Simulation summary

## gaseous In(NHMe)3, name: tris(methylamido)indium
CCSD(T)//ωB97X-D3(BJ) results
remark: not checked against measurements
IE_v: 8.13 eV
AIE: 7.62 eV
adiabatic electron affinity: 0.56 eV
first VDE of the corresponding monoanion: 1.21 eV

## gaseous Sc(NCO)3, name: tris(isocyanato)scandium
CCSD(T)//ωB97X-D3(BJ) results
remark: not checked against measurements
IE_v: 10.87 eV
AIE: 10.52 eV
electron affinity (vertical): 1.54 eV
adiabatic electron affinity: 1.86 eV
first VDE of the corresponding monoanion: 2.29 eV

## gaseous VEt3(OH), name: triethyl(hydroxo)vanadium
ωB97M-V//ωB97X-D3(BJ) results
remark: not checked against measurements
IE_v: 7.25 eV
AIE: 6.90 eV
electron affinity (vertical): 0.89 eV
adiabatic electron affinity: 1.47 eV
first VDE of the corresponding monoanion: 1.91 eV

## gaseous GeH3(OtBu), name: (tert-butoxy)germane
CCSD(T)//ωB97X-D3(BJ) results
remark: not checked against measurements
IE_v: 9.78 eV
AIE: 9.23 eV

## gaseous TeCl(OtBu), name: (tert-butoxo)chlorotellurium
r2SCAN-D4//ωB97X-D3(BJ) results
remark: not checked against measurements
IE_v: 7.99 eV
AIE: 7.88 eV
electron affinity (vertical): 0.43 eV
adiabatic electron affinity: 2.04 eV
first VDE of the corresponding monoanion: 3.03 eV